Calculated properties

Formula & System & Method & Remark & Fragmentation energy into adsorbed clusters of 4 and 2 atoms [eV] \\
\hline
a 6-atom Pd cluster on monolayer 1T-HfS2 & lowest form found, unreacted with the surface & rev-vdW-DF2 & the same calculation in r2SCAN+rVV10 missed its lab check; a larger cell may hold a lower, longer shape; rests on an intact structure that is metastable against reacting with the surface & 0.00 \\
a 6-atom Ti cluster on monolayer MoTe2 & lowest form found, unreacted with the surface & HSE06+D3(BJ)//r2SCAN+rVV10 & the same calculation in r2SCAN+rVV10 missed its lab check; rests on an intact structure that is metastable against reacting with the surface; the program warned about an electronic state & 2.28 \\
Ru_6 supported on β-Si$_3$N$_4$ (10$\bar{1}$0) with 4.5 NH$_2$ per nm² and 4.5 NH per nm² & lowest-energy structure found, unreacted with the surface & r2SCAN+rVV10 & this method missed its lab check; rests on an intact structure that is metastable against reacting with the surface & 4.50 \\